DFT results

Calculations on an O atom (bonded to 2 Ga and 1 Zn; 2.82 Å from the defect) at interstitial H (charge +1; as a hydroxyl; nearest metals Ga at 2.4 Å, Zn at 2.6 Å, Zn at 2.9 Å, Ga at 3.2 Å and Zn at 3.2 Å) in amorphous Ga-Zn-O with Ga:Zn = 1:1 with DFT-r2SCAN (remark: such values missed their lab check; a learned potential made the glass; includes a lasting rearrangement of the glass) yield a quadrupole coupling C_Q of ¹⁷O of 5.52 MHz and a field-gradient asymmetry η of 0.39.
With RPBE//rev-vdW-DF2, we obtain for Al(CH₃)₂Cl* → Al(CH₃)Cl* + CH₃* on the (110) face of CoAl, Al/Co-terminated, with 6.6 CO nm⁻² preadsorbed (0.91 nm² surface supercell) (remark: the saddle has no imaginary mode on a rigid slab; the layer rearranges into a higher form than its reference, and a lower one may exist) an energy of the transition state relative to the gas-phase reactant of 1.07 eV.
Calculations on the Si_B-Mg_B associate in hexagonal BN (at the measured lattice, charge +1, spin 1/2, about C1 symmetry, nucleus: B with 3 N at 1.44 to 1.45 Å, 1.44 Å from the atom with the most spin) with r2SCAN on HSE06 geometries yield a quadrupole coupling eQVzz/h of ¹¹B of 3.69 MHz and a net spin on the atom (in its Voronoi cell) of 0.001 electrons.
Calculations on the Brᵢ defect in orthorhombic TiSi₂ (space group Cmcm) (Br_Si plus the kicked-out Si atom, p_HBr = p_H₂ = 1 bar, competing compounds not considered) with DFT-r2SCAN (remark: not checked against measurements; the lowest interstitial has a host atom off its site, which may take a high barrier to reach) yield a log10 of the solubility in Br atoms per host atom (100 °C) of -111.9, a log10 of the solubility in Br atoms per host atom (400 °C) of -64.3 and a log10 of the solubility in Br atoms per host atom (800 °C) of -42.2.
With HISS, we obtain for the Si-site vacancy in the interface region of Al₂O₃ on a 4H-SiC(0001) substrate (SiC side of interface 2 between C-face 4H-SiC(0001̄) and Al₂O₃, depth 4.0 Å, site with bonds to 4 C) (remark: one site in one model; shallow levels aren't counted; the defect moves or rebonds away from this site; includes a wider rearrangement of the stack; involves a charge that breaks a bond of the interface's own) a stable charge with the Fermi level at the VBM of 4H-SiC of 2 e and a stable charge with the Fermi level at the CBM of 4H-SiC of -3 e.
Calculations on the Os_Ga defect in β-Ga₂O₃ (space group C2/m) (charge +2, spin 3/2, on the Ga site with 6 O at a mean 2.00 Å, about Cs symmetry, nucleus: Os with 6 O at 1.92 to 2.00 Å, part of the defect and with the most spin) with DD-PBE0 on HSE06 geometries (remark: transition-metal guests' couplings missed their lab check; much of the isotropic part may be the PAW potential's error; the PAW potential made test molecules' isotropic parts too large; the orbital term is left out, and may be large; the isotropic part lacks core polarization) yield an isotropic ¹⁸⁹Os hyperfine coupling a of -355 MHz.
Calculations on the etch step ClF(g) → Cl (on the site's neighbour Si and a further Si) + F (on the site's own Si), with the surface's Si-Si parted, and Si-Cl formed (the first reaction of ClF near the Si-Si dimer bond of (*Si)2(*SiCl)SiCl) on chlorine-passivated Si(100)-2×1 surface with one chlorine atom on each dimer atom (1.18 nm² supercell) with r2SCAN+rVV10 (remark: not checked against measurements; a ligand bridges two atoms, which the equation doesn't show) yield a reaction energy (from the separated reactants to the product) of -2.81 eV.
Calculations on the Hᵢ-W_Hf associate in ordered Hf₀.₅Zr₀.₅O₂ (space group Pc) (polar orthorhombic phase, Hf and Zr in alternate (001) planes, charge -2, C1 symmetry, local vibrational mode: the 2nd highest of 3) with HSE06 at r2SCAN's lattice yield a harmonic wavenumber of 1338 cm-1.
With RPA@PBEsol//r2SCAN+rVV10, we obtain for the reaction HF(g) → HF(surface, split or whole) on initially clean rutile GeO₂(110) with 3.7 adsorbed HF molecules per nm² (surface unit cell of 1.07 nm²) (remark: not checked against measurements; sensitive to the slab's thickness) a mean reaction energy (from zero up to this coverage) of -1.55 eV.
Calculations on the V_Y defect in cubic Y₂O₃ (space group Ia3̄) (Y site, CN = 6 (O), d_avg = 2.28 Å, M = 1 μB (q = 0), 0 μB (q = -1)) with DFT-r2SCAN (remark: one charge is never the lowest (negative U)) yield a mass-weighted displacement ΔQ between the charge states (0/-1) of 2.84 amu^½ Å and a largest displacement of an atom between the charge states (0/-1) of 0.12 Å.
With DFT-r2SCAN, we obtain for the recoil ejection of Cl from the surface of Cl/Cu(110) at a coverage of 5.6 atoms/nm² (0.72 nm² slab at 0 K, outermost Cl launched along the outward normal, 2 bonds to substrate Cu) a mean length of its Cl-Cu bonds to the surface (before the kick) of 2.22 Å, a Bader charge of the kicked Cl (before the kick) of -0.50 e and a mean Bader charge of the Cu bonded to it (before the kick) of 0.22 e.
Calculations on the reaction cyclo[C(CH)CCCHCH]* → cyclo[CCCCHCH]* + CH* on Al-terminated D023-ZrAl3(110) with r2SCAN+rVV10//rev-vdW-DF2 (remark: not checked against measurements) yield a reaction energy (each species adsorbed separately) of 0.48 eV.
With ωB97M-V//ωB97X-D3(BJ), we obtain for the gas-phase dissociative ionization e⁻ + PdMe2(PMe3) → PdMe2⁺ + PMe3 + 2 e⁻ (remark: not checked against measurements) a thermochemical threshold energy at 0 K of 9.45 eV.
With DFT-r2SCAN, we obtain for Re on Ga's site in CuAu-I ordered InGaAs2 (space group P-4m2) (an ordered alloy, in its lowest form at each charge) (remark: not checked against measurements) a relaxation volume (charge 0) of -1.4 Å³, a slope of the formation energy with tensile biaxial strain in the (001) plane (charge 0) of 10 meV/% and a slope of the formation energy with tensile strain under uniaxial stress along [100] of the tetragonal cell (charge 0) of 5 meV/%.
With PBEsol ΔSCF on r2SCAN+rVV10 geometries, we obtain for an N atom (bonded to N) of intact adsorbed N2O on bare monoclinic ZrO2(-111) (coverage 0.75 per nm²) (remark: not checked against measurements; less sure, as electrons probably drifted into a level that the hole pulls down) a core-level N 1s binding-energy shift (relative to N bonded to N in gaseous N2O) of -1.27 eV.
Calculations on a Zn atom (bonded to 3 O; to 4 O without the defect; 2.67 Å from the defect) at interstitial H (charge -1; as H on metal; nearest metals Zn at 1.7 Å, Ga at 1.7 Å, Zn at 2.7 Å, Zn at 3.0 Å and Zn at 3.1 Å) in amorphous Ga-Zn-O with Ga:Zn = 1:2 with LAK on r2SCAN geometries (remark: such values missed their lab check; a learned potential made the glass; usually not the lowest form at this charge) yield a quadrupole coupling C_Q of ⁶⁷Zn of 51.4 MHz.
Calculations on a Si dangling bond (backed by two Si and one Ge, a centre of the Pb family) near the interface of SiO₂ on strained Si₀.₅Ge₀.₅(001), lattice-matched in-plane to Si (0.9 Å into the Si0.5Ge0.5 from interface 1, total charge 0, reaction: Si-H → bare Si + H in a nearby bond) with DFT-r2SCAN (remark: one path at one site in one model; more than one step, with one saddle converged; the products have a lower arrangement; only H's modes are counted; the same calculation in HSE06 missed its lab check) yield a zero-point correction to the forward barrier (with hydrogen) of -0.062 eV, a zero-point correction to the forward barrier (with deuterium) of -0.044 eV, a zero-point correction to the reverse barrier (with hydrogen) of -0.070 eV, a zero-point correction to the reverse barrier (with deuterium) of -0.049 eV, a zero-point correction to the reaction energy (with hydrogen) of 0.008 eV and a zero-point correction to the reaction energy (with deuterium) of 0.005 eV.
Calculations on the reaction Si₂Cl₆* → SiCl₂SiCl₃* + Cl* on Ni-terminated δ-Ni₂Si(100) (axes b < a < c) precovered with 3.8 CO per nm² (1.05 nm² surface supercell) with optB88-vdW//rev-vdW-DF2 (remark: the same calculation in rev-vdW-DF2 missed its lab check on clean surfaces' barriers; the layer rearranges into a higher form than its reference, and a lower one may exist; DFT didn't follow the whole path; it binds differently on the clean surface; the clean surface's value is doubtful) yield an energy of the transition state less that on the clean surface, both relative to the gas of 0.44 eV.
With HISS, we obtain for the Mg_Ga-Cd_Ga associate in GaN (total magnetization (μB): 1 for q = -1, 0 for q = -2) (remark: the pair isn't bound at some charges; such values missed their lab check) a vertical emission energy if radiative (electron capture at charge -1) of 1.90 eV, a vertical photoionization energy (electron release from charge -2) of 3.15 eV, a vertical emission energy if radiative (hole capture at charge -2) of 0.91 eV and a vertical photoionization energy (hole release from charge -1) of 2.15 eV.
With rev-vdW-DF2//r2SCAN+rVV10, we obtain for the etch step (*Ge)3GeI + I2(g) → (*Ge)2GeI2 + *GeI (I2 breaking the Ge-Ge back bond) on Ge(111):H with one H per top Ge (surface unit cell of 1.25 nm²) (remark: not checked against measurements) an adsorption energy before reaction (negative if bound) of -0.44 eV.
Calculations on a short-circuited CoSi₂(001)/Hf₀.₅Zr₀.₅O₂(001)/CoSi₂(001) capacitor with a ferroelectric Pca2_1 film and Si-terminated electrodes (8 cation planes thick, ordered alloy, fluorite-type CoSi2 strained to fit the film, abrupt single-domain model, polarization counted from cubic fluorite, with 1/2 O added and 1/2 H added for each outermost cation at its top interface, polarized toward the top interface) with PBEsol with a finer k-mesh on r2SCAN+rVV10 geometries (remark: the same calculation in HSE06 missed its lab check; the electrode is strained by up to 5.1%; an electrode reconstructed; electrons in the film probably pin an interface's barrier) yield an electron barrier (interface that the polarization points away from) of 1.13 eV, an electron barrier (interface that the polarization points toward) of 0.35 eV, a hole barrier (interface that the polarization points away from) of 2.88 eV and a hole barrier (interface that the polarization points toward) of 3.66 eV.
Calculations on the SiH₃-SnH₃ + CH3C(O)OOH reaction in water (Si-Sn bond oxidation, cluster model of SiGeSn) (3 further explicit waters, etchant at 1 mol/L, a second alternative to the lowest path found, multistep oxidation) with ωB97M-V/C-PCM//B3LYP-D4 (remark: this method missed its lab check; rough, as a constrained structure stands in for a saddle) yield a Gibbs energy barrier at 25 °C (largest rise from the reactants or any minimum reached first) of 117.4 kJ/mol.
With r2SCAN on rescaled RPBE geometries, we obtain for interstitial carbon diffusion in hexagonal Co (space group P6₃/mmc) (ferromagnetic phase) (remark: the same calculation in RPBE missed its lab check on diffusivities; this functional tends to overestimate metals' moments) a migration barrier for diffusion within the (001) plane (without zero-point energy) of 1.23 eV and a migration barrier for diffusion within the (001) plane (with zero-point energy from RPBE) of 1.19 eV.
Calculations on the surface step Zn(C₂H₅)(acac)* → Zn(C₂H₅)* + acac* on the Pt(111) surface (acac: acetylacetonate) with r2SCAN+rVV10//rev-vdW-DF2 (remark: this method puts whole depositions too far uphill; a bond is so stretched that an adsorbate may be little more than its pieces; a pose with a barely broken bond is lower) yield a reaction energy (each species adsorbed separately) of 0.72 eV.